Simulation summary

dissociation of adsorbed CH$_3$CH$_2$OH into adsorbed CH$_3$CHOH and H on Ir(111) by optB88-vdW//rev-vdW-DF2 (remark: the same calculation in rev-vdW-DF2 missed its lab check) → activation energy from the adsorbed reactant 0.75 eV, saddle-point energy with respect to the gaseous reactant -0.08 eV
decomposition of surface-bound RhCl(CO)$_2$ to surface-bound Rh(CO)$_2$ and Cl on Rh(111) with 6.0 coadsorbed NH per nm², periodic surface cell of 1.01 square nanometres by RPBE//rev-vdW-DF2 (remark: the layer rearranges into a higher form than its reference, and a lower one may exist; the barrier may be too high, as the path starts above the reactants' lowest state; the saddle has no imaginary mode on a rigid slab) → activation energy from the adsorbed reactant 0.54 eV